Simulation summary

We ran DFT-PBEsol on BaNiF6 [R-3m, rhombohedral] (-1% uniaxial strain parallel to [1-100]) (remark: without LO-TO splitting) and found that its maximum zone-center phonon frequency (no LO-TO splitting) is 618 1/cm.
When V3GaO6 [R3, rhombohedral] (keeping the ScV3O6 lattice) is calculated with HISS, the magnetic moment is 0.60 μB per atom.
When AgAlSiS4 [I-4, tetragonal] is calculated with DFT-PBEsol, the formation energy from the elements is -0.73 eV per atom.
When CsAlSi [P-6m2, hexagonal] is calculated with GAM (remark: doubtful), the CBM effective mass is 0.43 m₀.
We ran DFT-r2SCAN on Si2S3O [C2, monoclinic] ((010) in-plane biaxial strain of +1%) and found that its frequency of the lowest Γ-point optical mode (negative values denote imaginary frequencies) is 105.3 1/cm.
When InGa3Al2P6 [C222] is calculated with optB88-vdW (remark: doubtful: it includes the strain energy of another functional's geometry), the formation energy from the elements is -0.49 eV per atom.
We ran MGGAC on SrAuBi [F-43m, cubic] and found that its average DOS within approximately ±0.4 eV of the Fermi level is 0.106 states/eV per atom.
When SnReS3Se [P3m1, trigonal] is calculated with vdW-DF2, the V/N is 23.8 Å3/atom.
We ran vdW-DF3-opt1 on Ba2CuAu [P63/mmc] (+1.5% uniaxial strain along [1-100]) and found that its average DOS within approximately ±0.2 eV of the Fermi level is 0.660 states/eV per atom, its energy difference ΔE with respect to the unstrained lattice is 0.803 meV/atom and its uniaxial stress (tension positive) is 0.546 GPa.
We ran DFT-HSE06 on CuAlF6 [R-3] and found that its computed energy gap is 3.77 eV.
We ran DFT-r2SCAN on VW2CN2 [Amm2, orthorhombic] (keeping the NbW2CN2 lattice) and found that its electron-phonon resistivity at 300 K is 29.1 μΩ-cm.
When Cu2Si [P-62m, hexagonal] is calculated with DFT-r2SCAN, the electron-phonon resistivity at 300 K is 16.2 μΩ-cm.
We ran rev-vdW-DF2 on ordered Ta0.75Nb0.25N [P-6m2, hexagonal] and found that its formation energy from the elements is -1.33 eV per atom.
When Cd2HgZnTe4 [Amm2] is calculated with PBEsol0, the computed energy gap is 1.67 eV.
When rhombohedral ScF3 [R-3c, rhombohedral] is calculated with DFT-PBEsol, the formation energy from the elements is -3.97 eV per atom. Experimentally, ScF3 (Pm-3m) has a formation enthalpy of -1629.2 kJ/mol, or -4.2214 eV/atom (298 K).
When BaSiSe3 [C2/m, monoclinic] is calculated with MS-PBEl (remark: doubtful), the m_h* (harmonic average over directions) is 1.241 m₀.